{"compound": "Mg₂SiTe₂Se₂", "space_group": "Fmm2, orthorhombic", "method": "SevenNet-0 (machine-learned potential)", "remark": "doubtful: it relaxed to a cell whose proportions differ from the given one's by over 8%", "ΔEf [eV per atom]": -0.71}
{"compound": "ZrPt₅Sb", "space_group": "P4/mmm, tetragonal", "method": "AM05", "D(E) averaged from about 0.2 eV below to about 0.2 eV above EF [states/eV per atom]": 0.498}
{"compound": "ordered Mo₀.₅W₁.₅Ta", "space_group": "P3̄m1, trigonal", "method": "EAM (force field)", "remark": "without LO-TO splitting", "highest Γ-point phonon frequency [cm⁻¹]": 226}
{"compound": "MnCo₄InGa₂", "space_group": "Pmmm, orthorhombic", "method": "r2SCAN meta-GGA", "remark": "doubtful", "ΔEf [eV per atom]": -0.08}
{"compound": "PdTl₂F₆", "space_group": "Fm3̄m, cubic", "method": "r2SCAN meta-GGA", "a-axis length [Å]": 8.546, "mass density [g/cc]": 6.697, "mean nearest-neighbor separation [Å]": 2.165}
{"compound": "ZnAlBO₄", "space_group": "I4̄, tetragonal", "system": "at a pressure of 12 GPa", "method": "GGA-PBEsol", "remark": "without LO-TO splitting", "highest Γ-point phonon frequency [cm⁻¹]": 996}
{"compound": "HfPt₂Ni", "space_group": "P4/mmm, tetragonal", "method": "r2SCAN meta-GGA", "in-plane ρλ product [10⁻¹⁶ Ω m²]": 65.70, "ρ × λ parallel to the c axis [10⁻¹⁶ Ω m²]": 57.98}
{"compound": "LaYCN₂O₂", "space_group": "P3m1, trigonal", "system": "at a pressure of 15 GPa", "method": "DFT-LDA", "calculated bandgap energy [eV]": 3.64}
{"compound": "Zn2OS", "space_group": "I-42d", "method": "MACE-MPA-0 (machine-learned potential)", "compression modulus [GPa]": 86}
{"compound": "SrCa₂Al", "space_group": "P4/mmm, tetragonal", "method": "r2SCAN meta-GGA", "D(E) averaged from about 0.2 eV below to about 0.2 eV above EF [states/eV per atom]": 0.816, "average vF [10⁵ m/s]": 4.515, "Drude plasma energy ħω_p averaged over directions [eV]": 4.001, "basal-plane Drude plasma energy ħω_p [eV]": 3.807, "ωp ∥ c [eV]": 4.364, "(ρλ)_avg over directions [10⁻¹⁶ Ω m²]": 16.79}
{"compound": "La₂AgAu", "space_group": "R3m, rhombohedral", "method": "WC", "volume per atom [A^3/atom]": 29.4}
{"compound": "lithium azide (LiN₃)", "space_group": "R3̄m, rhombohedral", "method": "PET-OMat-S (machine-learned potential)", "remark": "doubtful: the cell is unstable against strain in DFT", "second-order elastic constant C44 [GPa]": 7.69, "Poisson's ratio (Voigt–Reuss–Hill average)": 0.295, "polycrystalline P-wave velocity [km s⁻¹]": 5.449, "isotropic aggregate VS [km s⁻¹]": 2.941, "Debye temperature (elastic) [K]": 436.0}